Simulation summary

We ran r2SCAN+rVV10 on Pb2O3 [R3c] and found that its formation energy from the elements is -1.12 eV/atom. Measurements on Pb2O3 (P21/c) find a formation enthalpy of -491.7 kJ/mol, or -1.019 eV/atom (298 K).